DFT results

crystal	space group	system	functional	remark	result
Ag$_2$F$_8$Ru(001) surface	C2/m	terminated by AgF$_2$ over 2 F	r2SCAN	-	displacement of surface silver atoms away from the middle of the slab -0.06 Å
CdLuNi$_4$(100) surface	F$\bar{4}$3m	terminated by a half-occupied layer of Cd over 2 Ni	r2SCAN	-	isotropic surface stress f (tensile positive) 1.5 N/m
C$_9$H$_4$ClErN$_2$O$_8$	P$\bar{1}$	-	r²SCAN+rVV10	4f levels left out	formation energy relative to the convex hull 513 meV atom⁻¹; crystal density 2.82 g/cc
ordered Mg$_{0.25}$Cd$_{0.5}$Zn$_{0.25}$Se	I$\bar{4}$	Li substituting for Zn (Li$_{\mathrm{Zn}}$)	r²SCAN+rVV10 with HSE06 band edges	further charges may be stable	transition level ε(+/-) measured from the VBM 0.16 eV; transition level ε(+/-) measured down from the CBM 2.07 eV
NaCl-type LaN(210) surface	-	terminated by LaN over LaN, from the bulk band edges	r2SCAN	-	E$_{vac}$ − E$_{VBM}$ 2.6 eV
Ag$_2$HgSe$_3$SnTe	Cm	-	r²SCAN+rVV10	-	Sn–Se nearest-neighbor distance 2.55 Å; Ag–Se nearest-neighbor distance 2.60 Å; Hg–Se nearest-neighbor distance 2.70 Å; Hg–Te nearest-neighbor distance 2.77 Å
AlK$_3$P$_2$	P$\bar{1}$	H in an interstitial position (H$_{\mathrm{i}}$), in the growth that favours it most	r²SCAN+rVV10 with HSE06 band edges	further charges may be stable	defect formation energy ΔH$_D$,q (q = +1, E$_F$ = E$_V$) 0.00 eV; defect formation energy ΔH$_D$,q (q = -1, E$_F$ = E$_V$) 1.07 eV
two-layer pseudowollastonite (CaSiO3)	C2/c	interstitial O	r²SCAN with HSE06 band edges	-	number of unpaired electrons per defect of charge +2 0.00; number of unpaired electrons per defect of charge +1 1; number of unpaired electrons per defect of charge 0 0.00; number of unpaired electrons per defect of charge -2 0.00
CCdN$_2$	R$\bar{3}$m	Si substituting for N (Si$_{\mathrm{N}}$), in equilibrium with the phases into which the crystal would decompose	r²SCAN with HSE06 band edges	-	defect formation energy ΔH$_D$,q (q = -1, E$_F$ = E$_V$) 8.65 eV
baddeleyite-type HfO$_2$	-	Y-N pair (Y$_{\mathrm{Hf}}$–N$_{\mathrm{O}}$)	HSE06	the host may rearrange around N_O–Y_Hf(+1)	metastable transition level ε(+/0) measured from the VBM 2.06 eV; metastable transition level ε(+/0) measured down from the CBM 3.62 eV
beta-N$_4$Si$_3$	-	Pd in an interstitial position (Pd$_{\mathrm{i}}$), in the growth that favours it most	r²SCAN with HSE06 band edges	-	formation energy with the Fermi level at midgap 3.45 eV
ordered Mg$_{0.25}$Hg$_{0.25}$Zn$_{0.5}$S	I$\bar{4}$2m	Fe substituting for Mg (Fe$_{\mathrm{Mg}}$), in the growth that favours it most	r²SCAN with HSE06 band edges	-	defect formation energy ΔH$_D$,q (q = +2, E$_F$ = E$_V$) -0.48 eV; defect formation energy ΔH$_D$,q (q = +1, E$_F$ = E$_V$) -1.07 eV; defect formation energy ΔH$_D$,q (q = 0, E$_F$ = E$_V$) 0.16 eV; defect formation energy ΔH$_D$,q (q = -1, E$_F$ = E$_V$) 2.92 eV
Ba3ZrSn2O9	P-3m1	(01-11) surface, ending in Ba3O3 over ZrSn2O6, from the bulk band edges	HSE06	-	electron affinity χ 0.3 eV
CuGa$_{0.5}$Al$_{0.5}$Se$_2$	I$\bar{4}$2d	disordered solid solution	r2SCAN	-	cell volume per atom 22 A^3/atom
Hg$_2$P$_2$Se$_6$	C2/c	Cl substituting for Se (Cl$_{\mathrm{Se}}$), site 8f at 0.21 0.11 0.16	r²SCAN+rVV10 with HSE06 band edges	-	transition level ε(+/-) measured from the VBM 1.14 eV; transition level ε(+/-) measured down from the CBM 0.75 eV
BiMg$_2$O$_6$P	Pnma	Cl substituting for O (Cl$_{\mathrm{O}}$), site 8d at 0.0 0.5 0.83	r²SCAN with HSE06 band edges	-	luminescence band width at 300 K for capture of a hole by the defect with charge 0 0.63 eV